Computed values

[r2SCAN+U] triclinic V4O3F9 [P1, #1]: electron density-of-states effective mass = 5.5 mₑ, effective density of states at the conduction band edge at 300 K = 3.3e+20 cm^-3, energy offset of the next same-spin conduction band = 0.30 eV, E_CBM(opposite spin) − E_CBM = 0.54 eV, mh = 4.7 mₑ, hole DOS effective mass = 7.1 mₑ
[r2SCAN+rVV10] monoclinic Pt2CoTe6 [C2/m, #12]: average volume per atom = 26 A^3/atom
[r²SCAN] rhombohedral PdRh [R-3m, #166]: Vzz at the Rh nucleus = 1.76 ×10²¹ V/m², rhodium electric field gradient (EFG) asymmetry parameter = 0.00, Vzz at the Pd nucleus = 2.47 ×10²¹ V/m², palladium electric field gradient (EFG) asymmetry parameter = 0.00, magnitude of the Pd quadrupole coupling constant = 39.4 MHz, Pd NQR frequency ν_NQR (highest line) = 11.8 MHz
[r²SCAN] tetragonal MnTi4 [I4/m, #87]: L* = 79, CIELAB a* = 0.00, CIELAB yellow-blue coordinate b* = -3, chroma C* = 3
[r²SCAN] cubic RuYLiH6 [F-43m, #216]: enthalpy of formation = -0.6 eV/atom
[r2SCAN+rVV10 shifted to the HSE06 gap] cubic AlTlFr2Cl6 [Fm-3m, #225]: threshold energy for direct absorption of 10 per micrometer = 5.14 eV, 589 nm absorption coefficient due to k-conserving transitions = 0.00 per μm, theoretical maximum power conversion efficiency of a 0.5 μm thick solar cell from direct absorption = 0.0 %
[r²SCAN] monoclinic CuRh2La2 [C2/c, #15]: average imaginary part of the interband relative permittivity (800–2500 nm) = 32
[r²SCAN] SrCaPtGa [Amm2]: energy width ΔE of the hyperbolic window = 0.00 eV, average imaginary part of the interband relative permittivity (800–2500 nm) = 25